Relaxed structures from a DFT study of a W vacancy near the interface of amorphous HfO2 on monolayer WSe2

They can include metastable forms and reference structures, such as a clean host or a free molecule. Learned potentials proposed many of the starting structures, and made any amorphous part.

A periodic cell (H8Hf50O104Se32W15), relaxed in r2SCAN+rVV10:
209
Lattice="13.1978 0 0 0 11.4296 0 0 0 20.1295" pbc="T T T"
Se 8.973 0.771 1.233
Se 10.497 3.598 1.432
Se 12.166 0.683 1.493
Se 7.063 3.468 1.534
Se 5.402 6.322 1.548
Se 8.765 6.351 1.496
Se 10.423 9.257 1.534
Se 2.124 0.675 1.649
Se 3.725 3.51 1.611
Se 0.517 3.559 1.581
Se 2.134 6.442 1.609
Se 12.086 6.432 1.573
Se 7.124 9.204 1.558
Se 0.531 9.266 1.605
Se 5.383 0.693 1.712
Se 3.823 9.329 1.701
W 8.923 2.608 3.062
W 10.495 11.263 3.102
W 12.024 2.577 3.198
W 3.743 5.421 3.246
W 7.122 5.396 3.175
W 10.419 5.427 3.185
W 5.499 8.198 3.226
W 8.772 8.232 3.158
W 12.056 8.331 3.246
Se 8 0.265 3.328
W 2.104 2.576 3.3
W 5.376 2.634 3.28
W 0.483 5.464 3.256
W 2.154 8.326 3.303
W 0.483 11.154 3.3
W 3.737 11.254 3.367
Se 7.212 3.445 4.799
Se 5.459 6.294 4.848
Se 8.761 6.354 4.842
Se 7.095 9.156 4.83
Se 10.326 9.345 4.822
Se 11.964 0.711 4.91
Se 10.387 3.503 4.86
Se 0.428 3.557 4.918
Se 3.732 3.562 4.948
Se 2.118 6.403 4.925
Se 12.011 6.415 4.908
Se 3.878 9.252 4.937
Se 2.069 0.704 5.021
Se 5.439 0.788 5.026
Se 0.479 9.249 4.966
H 5.786 6.706 7.069
O 5.474 3.475 7.24
H 2.755 5.641 7.28
H 8.459 7.03 7.32
H 0.348 0.365 7.554
O 3.507 6.079 7.702
O 0.108 10.862 7.7
O 0.919 2.084 7.769
O 10.957 2.509 7.811
O 6.095 6.331 7.907
Hf 5.935 1.714 8.011
O 8.377 7.715 7.998
O 2.8 9.387 8.184
O 3.996 0.975 8.275
O 7.945 1.339 8.412
O 13.083 5.038 8.488
O 1.025 7.67 8.546
Hf 12.664 3.163 8.627
Hf 4.986 4.7 8.726
O 11.918 8.64 8.906
O 6 11.137 8.914
O 10.66 6.39 9.024
Hf 2.374 1.894 9.086
O 3.151 3.802 9.134
Hf 2.979 7.525 9.122
Hf 0.632 9.652 9.106
Hf 9.889 2.01 9.332
Hf 9.988 8.258 9.307
O 4.983 8.533 9.344
Hf 4.054 10.487 9.275
Hf 6.81 7.479 9.488
O 8.747 3.738 9.586
Hf 12.715 6.691 9.559
O 5.793 2.882 9.667
O 9.838 11.202 9.7
O 2.07 11.398 9.796
O 8.084 9.193 9.852
Hf 7.771 11.224 9.861
O 0.818 2.918 10.238
O 6.478 5.462 10.185
O 4.068 6.054 10.218
O 11.727 1.333 10.253
O 11.276 3.639 10.327
Hf 9.892 5.176 10.588
O 1.619 6.239 10.605
O 2.23 9.035 10.62
O 8.768 7.024 10.723
O 13.026 10.57 10.921
Hf 7.26 3.313 10.996
Hf 2.334 4.357 11.003
O 8.347 1.445 11.062
O 3.155 2.113 11.12
O 13.097 8.015 11.195
O 10.466 8.973 11.215
O 4.257 10.763 11.346
Hf 11.131 11.102 11.326
O 11.542 6.063 11.393
O 6.362 7.835 11.586
O 7.029 10.492 11.681
Hf 12.606 2.641 11.806
Hf 1.669 10.99 11.829
Hf 5.207 6.057 11.899
O 8.821 4.33 12.103
Hf 1.696 7.732 12.134
Hf 8.419 8.742 12.067
O 6.259 1.891 12.285
Hf 4.357 1.276 12.421
O 0.847 4.229 12.386
O 3.726 4.681 12.391
O 6.295 4.421 12.516
O 3.79 7.801 12.465
Hf 5.245 9.365 12.603
O 0.727 1.236 12.656
O 11.223 1.232 12.724
Hf 11.669 7.645 12.656
O 9.338 10.654 12.874
Hf 7.605 0.504 13.128
O 1.334 9.489 13.165
O 11.754 3.695 13.348
O 2.917 0.153 13.354
O 9.71 8.039 13.505
O 0.414 7.084 13.608
O 5.572 11.284 13.63
O 7.119 8.931 13.708
O 11.883 9.51 13.675
O 8.53 2.232 13.784
Hf 7.818 4.209 13.916
O 3.66 2.464 13.986
Hf 0.006 5.035 14.136
O 7.949 6.211 14.087
O 5.202 6.293 14.065
Hf 10.501 2.38 14.248
O 11.412 6.18 14.15
Hf 4.251 4.345 14.43
Hf 1.844 1.518 14.464
O 2.647 5.58 14.604
O 4.771 8.985 14.632
O 0.659 3.113 14.843
Hf 10.205 10.009 14.78
O 6.212 3.847 15.069
O 9.571 4.24 15.137
Hf 6.606 7.526 15.085
Hf 0.311 9.383 15.063
O 7.676 11.338 15.118
Hf 9.72 6.473 15.154
O 10.218 0.626 15.282
Hf 3.465 7.277 15.264
O 1.189 11.226 15.444
Hf 5.605 10.711 15.579
O 2.032 8.584 15.793
O 10.141 8.324 15.941
O 11.905 10.276 16.043
O 11.47 2.58 16.104
O 13.115 5.17 16.16
O 7.921 6.828 16.429
O 5.161 7.09 16.41
O 2.264 2.059 16.477
O 4.197 3.971 16.53
O 6.646 9.338 16.629
O 6.042 1.108 16.661
O 12.869 7.987 16.842
O 3.984 11.049 16.828
O 8.106 2.826 16.877
Hf 0.209 3.2 16.901
Hf 8.274 0.742 16.955
Hf 11.375 0.557 17.13
Hf 6.169 3.362 17.064
O 10.167 5.814 17.097
O 2.921 6.571 17.09
O 9.594 10.586 17.158
Hf 10.062 3.704 17.258
Hf 1.927 0.127 17.407
O 0.059 1.171 17.599
Hf 10.778 8.888 17.797
Hf 12.35 6.105 17.912
Hf 1.656 7.989 17.851
O 9.943 1.656 18.007
O 6.427 5.107 18.033
Hf 3.184 3.1 18.082
O 11.868 4.078 18.174
Hf 4.711 6.448 18.227
Hf 8.147 6.411 18.307
O 1.359 9.937 18.326
Hf 5.053 0.484 18.45
O 1.391 3.761 18.365
O 7.29 0.033 18.566
O 8.845 8.348 18.593
Hf 7.045 9.401 18.614
O 5.197 2.566 18.662
O 11.714 10.531 18.711
O 3.08 1.116 18.796
O 8.964 4.54 18.925
O 0.778 6.594 18.901
O 11.244 7.386 18.942
O 6.43 7.457 18.892
H 12.663 10.404 18.906
O 3.573 8.045 18.971
O 3.595 4.95 19.152
H 2.673 5.271 19.232
H 4.069 8.88 19.192
O 5.223 10.073 19.185
H 8.385 3.959 19.438

A periodic cell (H8Hf50O104Se32W15, charge -1, net moment 1 μB), relaxed in r2SCAN+rVV10:
209
Lattice="13.1978 0 0 0 11.4296 0 0 0 20.1295" pbc="T T T"
Se 12.059 0.721 1.528
Se 6.998 3.524 1.528
Se 10.442 3.554 1.452
Se 5.338 6.387 1.527
Se 8.726 6.389 1.492
Se 12.045 6.418 1.547
Se 10.404 9.252 1.514
Se 2.083 0.708 1.64
Se 0.453 3.558 1.596
Se 3.668 3.556 1.598
Se 2.082 6.459 1.593
Se 0.482 9.299 1.602
Se 7.096 9.292 1.552
Se 3.743 9.361 1.644
Se 5.355 0.755 1.662
Se 8.533 0.593 1.944
W 11.968 2.594 3.237
W 8.811 2.796 3.159
W 10.392 5.427 3.173
W 0.441 5.479 3.245
W 3.699 5.468 3.235
W 7.045 5.452 3.153
W 5.426 8.292 3.177
W 8.753 8.277 3.16
W 12.007 8.312 3.227
W 10.542 11.112 3.203
W 2.072 2.607 3.294
W 5.305 2.68 3.267
W 2.118 8.349 3.278
W 0.439 11.204 3.291
W 3.712 11.24 3.328
Se 8.48 0.593 4.345
Se 7.085 9.28 4.733
Se 7.079 3.579 4.831
Se 5.409 6.406 4.822
Se 8.716 6.382 4.809
Se 0.402 3.579 4.92
Se 3.682 3.613 4.943
Se 10.363 3.583 4.923
Se 2.071 6.436 4.911
Se 11.98 6.413 4.896
Se 10.343 9.246 4.889
Se 0.445 9.269 4.93
Se 3.823 9.285 4.921
Se 2.063 0.718 4.99
Se 11.977 0.722 4.961
Se 5.402 0.829 4.981
H 5.863 6.649 7.047
H 2.873 5.728 7.108
O 5.453 3.46 7.248
H 8.467 7.077 7.292
H 0.373 0.341 7.537
O 3.547 6.083 7.704
O 0.124 10.845 7.712
O 0.937 2.059 7.763
O 10.943 2.518 7.789
O 6.15 6.302 7.907
Hf 5.933 1.7 7.991
O 8.392 7.736 7.997
O 2.814 9.374 8.188
O 4.007 0.954 8.28
O 7.948 1.334 8.393
O 13.076 5.004 8.511
O 1.037 7.651 8.538
Hf 12.668 3.118 8.609
Hf 5.005 4.691 8.727
O 11.932 8.629 8.907
O 6.01 11.13 8.924
O 10.671 6.38 9.028
Hf 2.389 1.881 9.085
O 3.174 3.786 9.135
Hf 2.99 7.507 9.108
Hf 0.652 9.633 9.105
Hf 9.889 2.021 9.315
Hf 10.005 8.247 9.308
O 5.008 8.521 9.342
Hf 4.064 10.471 9.285
Hf 6.829 7.479 9.485
O 8.747 3.746 9.585
Hf 12.732 6.67 9.555
O 5.815 2.874 9.663
O 9.845 11.223 9.678
O 2.089 11.386 9.805
O 8.106 9.199 9.865
Hf 7.775 11.23 9.865
O 11.79 1.33 10.154
O 0.843 2.914 10.221
O 6.49 5.467 10.2
O 4.079 6.05 10.216
O 11.266 3.617 10.326
Hf 9.902 5.17 10.594
O 1.631 6.224 10.596
O 2.255 9.019 10.616
O 8.792 7.026 10.726
O 13.042 10.557 10.914
O 8.348 1.453 11.048
Hf 7.266 3.311 11.001
Hf 2.359 4.35 10.99
O 3.177 2.104 11.121
O 13.12 8.004 11.188
O 10.49 8.986 11.215
Hf 11.157 11.126 11.266
O 11.562 6.05 11.392
O 4.273 10.752 11.357
O 6.387 7.84 11.598
O 7.039 10.499 11.691
Hf 12.63 2.642 11.77
Hf 1.682 10.967 11.838
Hf 5.226 6.062 11.9
O 8.829 4.329 12.11
Hf 1.725 7.718 12.133
Hf 8.445 8.758 12.07
O 6.274 1.892 12.307
Hf 4.369 1.269 12.431
O 0.872 4.206 12.373
O 3.748 4.679 12.381
O 6.306 4.423 12.525
O 3.818 7.799 12.484
O 0.725 1.214 12.643
O 11.203 1.275 12.607
Hf 5.277 9.374 12.618
Hf 11.698 7.638 12.652
O 9.345 10.647 12.884
Hf 7.616 0.501 13.159
O 1.361 9.461 13.16
O 11.762 3.699 13.309
O 2.925 0.146 13.358
O 9.739 8.044 13.512
O 0.434 7.053 13.585
O 5.579 11.281 13.649
O 7.169 8.948 13.725
O 11.936 9.468 13.72
O 8.563 2.229 13.788
Hf 7.827 4.2 13.926
O 3.66 2.46 13.987
Hf 0.014 5.019 14.111
O 7.962 6.204 14.107
O 11.422 6.174 14.144
O 5.233 6.291 14.072
Hf 10.534 2.375 14.209
Hf 4.261 4.34 14.42
Hf 1.836 1.505 14.461
O 2.669 5.585 14.579
O 4.828 8.986 14.642
O 0.633 3.082 14.817
Hf 10.25 9.961 14.771
O 10.472 0.559 15.113
O 6.218 3.827 15.073
O 9.578 4.238 15.141
Hf 6.628 7.539 15.093
Hf 0.343 9.324 15.113
O 7.654 0.012 15.157
Hf 9.736 6.462 15.163
Hf 3.506 7.281 15.244
O 1.165 11.228 15.442
Hf 5.596 10.737 15.622
O 2.16 8.655 15.77
O 10.166 8.292 15.975
O 11.449 2.592 16.09
O 13.124 5.135 16.12
O 11.925 10.157 16.156
O 5.187 7.112 16.419
O 2.248 2.068 16.467
O 4.189 3.981 16.522
O 7.931 6.859 16.451
O 6.021 1.116 16.75
O 13.076 7.86 16.673
O 6.639 9.402 16.691
O 3.97 11.075 16.849
O 8.081 2.842 16.904
Hf 0.194 3.189 16.887
O 9.552 10.634 17.008
Hf 11.376 0.557 17.05
Hf 8.21 0.757 17.057
Hf 6.147 3.371 17.078
O 10.167 5.814 17.101
O 2.941 6.554 17.054
Hf 10.057 3.713 17.253
Hf 1.91 0.121 17.399
O 0.037 1.164 17.58
Hf 12.383 6.133 17.836
Hf 1.69 7.977 17.816
Hf 10.643 8.959 17.837
O 9.932 1.639 17.953
O 6.426 5.12 18.031
Hf 3.155 3.116 18.075
O 11.869 4.1 18.141
Hf 4.702 6.441 18.223
Hf 8.121 6.418 18.329
O 1.345 9.919 18.28
O 1.362 3.764 18.354
Hf 5.004 0.521 18.527
O 8.808 8.392 18.624
O 7.286 0.045 18.681
O 5.156 2.608 18.68
Hf 6.973 9.413 18.711
O 11.557 10.615 18.742
O 3.039 1.137 18.797
O 11.32 7.47 18.847
O 8.962 4.558 18.923
O 0.788 6.589 18.863
O 6.413 7.455 18.908
O 3.583 8.035 18.952
H 12.476 10.493 19.035
O 3.559 4.964 19.135
H 2.641 5.293 19.23
H 4.061 8.876 19.189
O 5.152 10.085 19.201
H 8.421 3.983 19.483

A periodic cell (H8Hf50O104Se32W15, charge -1, net moment 1 μB), relaxed in r2SCAN+rVV10:
209
Lattice="13.1978 0 0 0 11.4296 0 0 0 20.1295" pbc="T T T"
Se 7.119 9.298 1.444
Se 8.921 0.786 1.491
Se 12.197 0.797 1.547
Se 10.504 3.615 1.508
Se 5.413 6.405 1.534
Se 8.77 6.42 1.462
Se 12.113 6.488 1.542
Se 10.424 9.355 1.513
Se 7.1 3.496 1.605
Se 0.562 3.627 1.586
Se 3.793 3.567 1.64
Se 2.164 6.502 1.601
Se 0.543 9.357 1.586
Se 3.792 9.415 1.645
Se 2.201 0.756 1.674
Se 5.555 0.718 1.829
W 8.737 8.325 3.117
W 5.473 8.353 3.149
W 10.494 11.309 3.129
W 8.906 2.678 3.222
W 12.1 2.685 3.236
W 0.511 5.537 3.246
W 3.784 5.503 3.248
W 7.133 5.488 3.164
W 10.445 5.533 3.164
W 12.064 8.393 3.204
W 2.153 2.665 3.317
W 5.4 2.665 3.34
W 2.169 8.402 3.279
W 0.529 11.239 3.296
W 3.799 11.263 3.391
Se 7.142 9.423 4.656
Se 8.784 0.827 4.778
Se 5.492 6.467 4.813
Se 8.774 6.461 4.809
Se 10.346 9.374 4.793
Se 12.043 0.783 4.913
Se 7.188 3.606 4.859
Se 0.492 3.656 4.943
Se 10.472 3.689 4.885
Se 2.14 6.488 4.909
Se 12.037 6.506 4.884
Se 0.485 9.316 4.934
Se 3.876 9.295 4.941
Se 2.121 0.767 5.014
Se 3.763 3.659 4.972
Se 5.442 0.844 5.12
H 5.822 6.628 7.041
O 5.456 3.462 7.25
H 2.812 5.687 7.156
H 8.443 7.044 7.288
H 0.331 0.344 7.535
O 3.511 6.069 7.702
O 0.088 10.847 7.71
O 0.901 2.066 7.763
O 10.928 2.507 7.793
O 6.109 6.285 7.903
Hf 5.91 1.681 7.969
O 8.356 7.717 7.979
O 2.779 9.37 8.181
O 3.978 0.954 8.291
O 7.919 1.328 8.414
O 13.056 5.015 8.49
O 1.007 7.649 8.537
Hf 12.64 3.137 8.613
Hf 4.976 4.673 8.732
O 11.901 8.622 8.896
O 5.983 11.109 8.899
O 10.638 6.376 9.009
Hf 2.354 1.876 9.082
O 3.135 3.78 9.133
Hf 2.962 7.501 9.105
Hf 0.619 9.631 9.1
Hf 9.859 1.995 9.304
Hf 9.969 8.244 9.29
O 4.969 8.509 9.328
Hf 4.037 10.466 9.271
Hf 12.694 6.673 9.547
Hf 6.794 7.461 9.472
O 8.725 3.723 9.575
O 5.777 2.86 9.662
O 9.815 11.187 9.675
O 8.066 9.178 9.843
Hf 7.747 11.209 9.85
O 2.051 11.381 9.797
O 11.715 1.319 10.21
O 0.801 2.902 10.227
O 6.462 5.446 10.193
O 4.052 6.042 10.211
O 11.254 3.623 10.32
Hf 9.871 5.159 10.574
O 1.603 6.222 10.595
O 2.217 9.02 10.613
O 8.75 7.01 10.705
O 13.002 10.554 10.913
Hf 7.237 3.289 10.986
Hf 2.321 4.342 10.992
O 8.333 1.426 11.056
O 3.135 2.095 11.119
O 13.084 8 11.182
O 10.45 8.961 11.199
O 4.255 10.742 11.338
Hf 11.108 11.098 11.295
O 11.522 6.051 11.377
O 6.348 7.821 11.576
O 7.016 10.476 11.674
Hf 12.587 2.63 11.784
Hf 1.641 10.973 11.824
Hf 5.196 6.042 11.892
O 8.801 4.319 12.091
Hf 1.687 7.716 12.123
Hf 8.406 8.728 12.053
O 6.245 1.868 12.279
Hf 4.343 1.252 12.409
O 0.832 4.212 12.372
O 3.711 4.667 12.379
O 6.271 4.395 12.514
O 3.778 7.786 12.463
O 0.704 1.218 12.647
Hf 11.658 7.631 12.643
Hf 5.238 9.348 12.601
O 11.195 1.234 12.677
O 9.327 10.637 12.858
Hf 7.595 0.487 13.121
O 1.318 9.468 13.154
O 2.901 0.134 13.34
O 11.742 3.683 13.329
O 9.699 8.021 13.487
O 0.405 7.061 13.593
O 5.563 11.264 13.627
O 7.113 8.916 13.701
O 11.874 9.484 13.676
O 8.517 2.218 13.775
Hf 7.805 4.197 13.905
O 3.65 2.445 13.973
Hf 13.192 5.018 14.121
O 7.937 6.199 14.075
O 11.401 6.164 14.134
O 5.196 6.279 14.055
Hf 10.49 2.37 14.226
Hf 4.249 4.324 14.414
Hf 1.831 1.501 14.452
O 2.643 5.557 14.591
O 4.767 8.964 14.628
O 0.647 3.096 14.824
Hf 10.19 9.99 14.77
O 6.205 3.835 15.065
O 9.558 4.225 15.121
Hf 9.71 6.454 15.142
Hf 6.602 7.516 15.091
Hf 0.299 9.353 15.064
O 7.681 11.33 15.111
O 10.267 0.601 15.224
Hf 3.462 7.253 15.25
O 1.171 11.208 15.429
Hf 5.607 10.687 15.578
O 2.038 8.569 15.773
O 10.127 8.301 15.929
O 11.46 2.576 16.08
O 13.111 5.154 16.14
O 11.895 10.234 16.051
O 7.913 6.789 16.423
O 5.153 7.059 16.401
O 2.254 2.044 16.458
O 4.187 3.954 16.516
O 6.032 1.095 16.648
O 6.64 9.315 16.624
O 12.884 7.955 16.803
O 3.975 11.037 16.807
O 8.092 2.817 16.866
Hf 0.198 3.185 16.885
Hf 8.256 0.73 16.965
Hf 11.37 0.544 17.097
Hf 6.16 3.354 17.061
O 10.173 5.796 17.075
O 2.912 6.548 17.075
O 9.583 10.58 17.103
Hf 10.052 3.69 17.244
Hf 1.919 0.109 17.389
O 0.05 1.156 17.575
Hf 1.651 7.968 17.832
Hf 10.757 8.885 17.782
Hf 12.342 6.091 17.89
O 9.934 1.639 17.961
O 6.414 5.091 18.034
Hf 3.173 3.085 18.067
O 11.863 4.062 18.154
Hf 4.698 6.43 18.223
O 1.38 3.745 18.346
Hf 8.135 6.399 18.309
O 1.352 9.917 18.295
Hf 5.043 0.474 18.432
O 7.272 0.019 18.558
O 8.835 8.342 18.559
Hf 7.03 9.387 18.65
O 5.182 2.553 18.65
O 11.676 10.536 18.697
O 3.07 1.101 18.774
O 8.969 4.533 18.912
O 0.768 6.576 18.879
O 6.418 7.441 18.863
O 11.242 7.383 18.912
O 3.566 8.034 18.947
H 12.613 10.419 18.939
O 3.58 4.929 19.142
H 2.66 5.251 19.238
H 4.06 8.872 19.168
O 5.191 10.064 19.158
H 8.446 3.95 19.48

A periodic cell (H8Hf50O104Se32W15, charge -1, net moment 1 μB), relaxed in r2SCAN+rVV10:
209
Lattice="13.1978 0 0 0 11.4296 0 0 0 20.1295" pbc="T T T"
Se 8.843 0.581 1.391
Se 12.047 0.574 1.534
Se 10.398 3.447 1.461
Se 8.636 6.325 1.535
Se 11.984 6.291 1.548
Se 2.054 0.552 1.629
Se 0.427 3.432 1.554
Se 3.63 3.431 1.579
Se 6.98 3.369 1.555
Se 2.058 6.318 1.601
Se 5.332 6.328 1.598
Se 0.429 9.147 1.597
Se 10.274 9.133 1.572
Se 5.291 0.617 1.652
Se 3.757 9.21 1.687
Se 7.053 9.904 2.849
W 8.799 2.45 3.111
W 5.241 2.491 3.242
W 11.965 2.476 3.2
W 0.392 5.333 3.23
W 3.673 5.313 3.246
W 7.019 5.322 3.196
W 10.325 5.315 3.176
W 11.952 8.18 3.228
W 10.397 11.061 3.163
W 2.025 2.469 3.27
W 5.314 8.147 3.349
W 8.716 8.096 3.321
W 2.072 8.209 3.284
W 0.405 11.057 3.282
W 3.641 11.077 3.365
Se 8.601 0.554 4.646
Se 7.07 3.335 4.769
Se 10.325 3.424 4.847
Se 11.934 0.6 4.91
Se 0.364 3.444 4.904
Se 3.639 3.437 4.932
Se 5.351 6.193 4.894
Se 8.69 6.173 4.906
Se 2.019 6.277 4.899
Se 11.934 6.274 4.89
Se 0.385 9.124 4.929
Se 10.331 9.177 4.904
Se 1.991 0.594 4.994
Se 5.341 0.634 4.987
Se 3.693 9.141 5.001
Se 7.032 8.957 5.116
H 5.88 6.649 7.044
H 2.881 5.831 7.067
O 5.424 3.484 7.231
H 8.485 7.047 7.318
H 0.358 0.388 7.526
O 3.534 6.139 7.713
O 0.119 10.894 7.719
O 0.933 2.115 7.776
O 10.969 2.546 7.816
O 6.149 6.317 7.916
Hf 5.944 1.728 7.968
O 8.393 7.741 7.987
O 2.803 9.423 8.207
O 4.012 1.002 8.294
O 7.956 1.375 8.416
O 13.092 5.072 8.506
Hf 12.677 3.196 8.621
O 1.037 7.702 8.556
Hf 4.991 4.712 8.721
O 11.932 8.673 8.914
O 6.018 11.157 8.89
O 10.672 6.426 9.025
Hf 2.385 1.925 9.085
O 3.157 3.832 9.143
Hf 2.99 7.549 9.121
Hf 0.65 9.685 9.111
Hf 9.894 2.042 9.324
Hf 10.001 8.293 9.297
O 5.004 8.559 9.337
Hf 4.072 10.518 9.277
Hf 6.825 7.499 9.481
O 5.819 2.903 9.641
O 8.759 3.771 9.585
Hf 12.726 6.727 9.563
O 9.847 11.229 9.695
O 2.084 0.007 9.813
O 8.092 9.222 9.838
Hf 7.781 11.256 9.848
O 0.826 2.945 10.24
O 6.489 5.474 10.203
O 4.087 6.083 10.209
O 11.728 1.363 10.258
O 11.288 3.672 10.331
Hf 9.906 5.207 10.585
O 1.639 6.275 10.612
O 2.236 9.078 10.639
O 8.777 7.056 10.714
O 13.03 10.604 10.932
Hf 7.262 3.356 10.987
Hf 2.345 4.387 11.004
O 8.358 1.476 11.062
O 3.167 2.161 11.125
O 13.11 8.047 11.204
O 10.475 9.004 11.212
O 4.288 10.797 11.341
Hf 11.133 11.136 11.327
O 11.55 6.098 11.397
O 6.378 7.86 11.579
O 7.048 10.522 11.673
Hf 12.617 2.671 11.803
Hf 1.669 11.017 11.835
Hf 5.218 6.087 11.897
O 8.826 4.37 12.098
Hf 1.714 7.764 12.139
Hf 8.434 8.773 12.058
O 6.267 1.928 12.272
Hf 4.367 1.308 12.411
O 0.857 4.261 12.384
O 3.733 4.721 12.395
O 6.299 4.448 12.53
O 3.812 7.833 12.453
Hf 5.262 9.392 12.601
O 0.739 1.269 12.664
O 11.238 1.262 12.731
Hf 11.683 7.679 12.661
O 9.356 10.69 12.872
Hf 7.62 0.545 13.106
O 1.347 9.517 13.179
O 2.931 0.185 13.349
O 11.768 3.729 13.343
O 9.72 8.073 13.502
O 0.432 7.103 13.605
O 5.583 11.323 13.619
O 7.132 8.958 13.694
O 11.898 9.537 13.686
O 8.546 2.269 13.78
Hf 7.838 4.241 13.917
O 3.683 2.494 13.985
Hf 0.017 5.068 14.133
O 7.969 6.242 14.097
O 5.22 6.333 14.069
Hf 10.519 2.419 14.249
O 11.426 6.215 14.152
Hf 4.28 4.375 14.431
Hf 1.866 1.553 14.467
O 2.682 5.613 14.622
O 4.782 9.027 14.629
O 0.687 3.153 14.838
Hf 10.216 10.051 14.787
O 6.237 3.898 15.079
O 9.598 4.276 15.129
Hf 6.632 7.557 15.083
Hf 0.33 9.421 15.075
O 7.682 11.383 15.095
Hf 9.739 6.508 15.162
O 10.212 0.673 15.294
Hf 3.497 7.306 15.284
O 1.219 11.26 15.451
Hf 5.611 10.774 15.564
O 2.053 8.609 15.793
O 10.173 8.36 15.935
O 11.92 10.334 16.035
O 11.505 2.618 16.091
O 13.141 5.212 16.155
O 7.947 6.876 16.445
O 5.202 7.128 16.425
O 2.287 2.097 16.479
O 4.223 3.988 16.529
O 6.051 1.162 16.647
O 6.683 9.366 16.552
O 12.889 8.043 16.836
Hf 8.308 0.809 16.909
O 8.128 2.887 16.854
Hf 0.246 3.239 16.899
O 4.017 11.07 16.852
Hf 11.402 0.601 17.138
Hf 6.194 3.415 17.079
O 10.196 5.85 17.094
O 2.965 6.616 17.112
O 9.591 10.606 17.133
Hf 10.094 3.742 17.257
Hf 1.959 0.171 17.417
O 0.082 1.215 17.602
Hf 10.822 8.925 17.79
Hf 12.385 6.137 17.916
Hf 1.691 8.04 17.856
O 9.963 1.705 17.973
O 6.455 5.168 18.048
Hf 3.221 3.14 18.098
O 11.902 4.113 18.165
Hf 8.181 6.445 18.333
Hf 4.76 6.522 18.261
O 1.379 9.983 18.322
O 1.429 3.817 18.353
O 7.329 0.082 18.504
Hf 5.098 0.517 18.48
Hf 7.136 9.462 18.476
O 8.895 8.385 18.599
O 5.237 2.602 18.667
O 11.718 10.577 18.706
O 3.116 1.156 18.794
O 9.004 4.575 18.921
O 0.81 6.642 18.887
O 11.281 7.424 18.928
O 6.494 7.54 18.916
O 3.621 8.135 18.936
H 12.651 10.469 18.966
O 3.657 4.993 19.144
H 4.131 8.949 19.196
O 5.351 10.094 19.187
H 2.74 5.314 19.263
H 8.496 3.99 19.501
